Simulation summary

formula & symmetry & theory & remark & shortest distance between gold and a neighbouring atom [Å] \\
\hline
AuSn & Fddd & r2SCAN & doubtful & 2.821 \\